Calculations on Pb2NiIrO6 (R3m) with DFT (PBE) yield a formation enthalpy of -0.79 eV atom⁻¹.